DFT results

MoSr₃O₆ (No. 14) (NM calculation) was studied in DFT (PBE), where its E_form equals -2.62 eV atom⁻¹.

Fe₄MnTiSi₂ (No. 141) was studied in DFT (PBE), where its E_form equals -0.50 eV atom⁻¹.